Computed values

Compound, Space group, Functional, Density [g cm⁻³], ΔE vs. competing phases [meV/atom], Energy of cohesion [eV atom⁻¹], Electronic DOS g(E_F) [per eV per atom]
Ba₂Cr₃CoAs₄, C2/m, DFT-r2SCAN, 5.46, 100, 3.68, 0.38